Calculated properties

1. 4H-SiC (P63mc), P on Si's site next to a vacancy of Si, 4H polytype, charge -1, spin 1, on the hexagonal site of Si and the quasi-cubic site of Si, about Cs symmetry: DD-PBE0 on HSE06 geometries total spin-up minus spin-down population of the C atoms 1.88 electrons, total spin-up minus spin-down population of the P atoms 0.00 electrons, total spin-up minus spin-down population of the Si atoms 0.12 electrons
2. diamond cubic Si (Fd-3m), interstitial C next to interstitial C, charge -1, spin 1/2, about Cs symmetry: PBEsol on HSE06 geometries total spin-up minus spin-down population of the C atoms 0.37 electrons, total spin-up minus spin-down population of the Si atoms 0.63 electrons
3. alpha-quartz SiO2 (P3221), carbon-copper pair (C_O–Cu_i), charge +1, spin 1, about C1 symmetry: r2SCAN on HSE06 geometries (remark: the ground state is unsure) total spin-up minus spin-down population of the C atoms 1.12 electrons, total spin-up minus spin-down population of the Cu atoms 0.54 electrons, total spin-up minus spin-down population of the O atoms 0.29 electrons, total spin-up minus spin-down population of the Si atoms 0.06 electrons
4. cubic C (Fd-3m), vacancy-hydrogen pair (V_C–H_i), charge -2, spin 1/2, about Cs symmetry: PBEsol on HSE06 geometries total spin-up minus spin-down population of the C atoms 0.95 electrons, total spin-up minus spin-down population of the H atoms 0.05 electrons